Calculated properties

According to DFT (r2SCAN), the 3C polytype of SiC (F-43m) in which thallium substitutes for 1.56% of the silicon atoms (7.6×10²⁰ dopants per cm³) (neutral dopants on a regular lattice, r2SCAN cell of the dopant-free crystal, SOC off) (remark: not checked against measurements; its carriers are neither clearly free nor bound) has a doping-induced conduction band edge shift (aligned at the host cores) of 0.076 eV, a remaining spectral weight at the bottom of the conduction band of 96 %, an atom-projected weight of Tl at the conduction band edge E$_C$ of 1.4 % and a CBM spin splitting (minority − majority) of 0.005 eV.